Computed values

* Ba₃Ta₂CrO₉ (P3̄m1, no. 164), +1% uniaxial deformation along [0001]: HSE calculated electronic band gap 0.0 eV
* MgCdCu3Al (P63mc): GGA-PBEsol formation energy per atom -0.2 eV/atom
* ZrVS₂ (Pmma, no. 51): SevenNet-l3i5 (machine-learned potential) formation energy per atom -1.1 eV/atom
* Nb₃Mn₅Co₃Zn (P3m1, no. 156), -0.75% uniaxial deformation along [0001]: GGA-PBEsol net magnetic moment μ 0.1 μB per atom